| Crystal | Space group | System | Theory | Theoretical band gap [eV] |
|---|---|---|---|---|
| CdHg2ZnTe4 | I-4 | -1.6% biaxial strain in the (001) plane | GGA-PBEsol | 0.00 |